Simulation summary

| Crystal | Case | Theory | Remark | Result |
|---|---|---|---|---|
| a-Ga-Zn-O (cation ratio Ga:Zn = 2:1) | O vacancy holding one H (charge 0; as H on metal; the missing O was bonded to 2 Ga and 1 Zn; nearest metals Ga at 1.8 Å, Ga at 2.1 Å, Zn at 2.4 Å, Ga at 3.6 Å and Ga at 3.6 Å) | HSE06 | not checked against measurements; a learned potential made the glass; it may ionize in a larger cell | Eq − ½(E_(q−1) + E_(q+1)) (> 0: charge state q never stable) 0.78 eV |
| W diffusion along the coincidence interface of Ru(0001) with Ti(0001) | 16:13 surface cells in registry, relative rotation 13.9°, titanium strained by 2.2% and 2.2% | RPBE | the same calculation in r2SCAN missed its lab check; an idealized interface; metastable, as the host can rebuild around the defect | energy of the W_Ru–v_Ru pair above the most favourable W configuration there 1.88 eV; ΔE_int for W (interstitial or interstitialcy, relative to the most stable W state there) 0.35 eV |